Computed values

Crystal & Symmetry & System & Theory & Result \\
\hline
CaLaCuSe₂Te & #63 & Cl atom occupying a Te lattice site, 1 of 6 replaced & GGA-PBEsol & substitution energy E_sub -0.26 eV \\
Mg₅MnS₆ & #12 & - & GGA-PBEsol & maximum local spin moment 4.328 μ_B \\